Simulation summary

transition-state theory on PBE0-D3(BJ) predicts that the gas-phase reaction SnMe3(iPr) → SnHMe3 + propene (remark: not checked against measurements) has a log10 k∞ (s⁻¹) at 200 °C of -22.3, a log10 k∞ (s⁻¹) at 300 °C of -16.0 and a log10 k∞ (s⁻¹) at 400 °C of -11.6.

LDA predicts that Sr4Ti3O10 (Ruddlesden-Popper) ((001) film at +1% biaxial strain, space group Cmce, the ideal Ruddlesden-Popper cell's axes a ≤ b) (remark: the same calculation in PBEsol on the r2SCAN+rVV10 structure missed its lab check; one mode may be slightly unstable) has an ε∞,aa of 5.74, an optical dielectric constant along the b axis of 5.74 and a cc component of the high-frequency dielectric tensor ε∞ of 5.55.